crystal  system  theory  remark  result
oxygen vacancy in low-density amorphous InGaZnO4 (5.24 g/cm³)  sample #8 (168 atoms), Fermi level at the CBM, relative to ½O2  hybrid DFT (HSE06)  a learned potential made the glass; not checked against measurements  sum of the lowest formation energy and the long-range migration barrier, charge +2 4.24 eV
hydrogen interstitial defect in amorphous In-Ga-Zn oxide of metal composition In:Ga:Zn = 3:1:2  sample #2 (168 atoms), Fermi level at the CBM, relative to ½H2  HSE06 (relaxed in HSE06)  a learned potential made the glass; the activation energy is too high, to judge by measurements; the highest saddle's energy is only estimated  sum of the lowest formation energy and the long-range migration barrier, charge +1 0.12 eV
amorphous indium zinc oxide (In:Zn = 2:1 in atomic ratio) with interstitial hydrogen  sample #7 (168 atoms), Fermi level at the CBM, relative to ½H2  DD-PBE0  a learned potential made the glass; the activation energy is too high, to judge by measurements  sum of the lowest formation energy and the long-range migration barrier, charge +1 0.21 eV